DFT results

WC run on delta-NbN finished: DOS within ~0.2 eV of EF = 0.499 states/eV per atom